Calculated properties

| formula | space group | system | functional | remark | result |
|---|---|---|---|---|---|
| Cd₃S₂Te | No. 36 | +3.6% uniaxial strain along [100] | DFT-r2SCAN | - | strain energy 4.677 meV atom⁻¹; uniaxial stress σ (positive in tension) 1.523 GPa |
| Cr₂MnTe₄ | No. 12 | - | DFT-PBEsol | - | DOS within ~0.2 eV of EF 0.518 states/eV per atom; spin polarization near the Fermi level 51.03 %; highest spin magnetic moment among all atomic sites 3.630 μ_B |
| Li₂O₂Pd | No. 15 | - | DFT (LDA) | doubtful: it includes the strain energy of another functional's geometry | E_f -1.38 eV/atom |
| Bi2SbS3 | P-3m1 | at 1.5 GPa | LAK | doubtful | DOS at the Fermi level 0.471 states/eV per atom |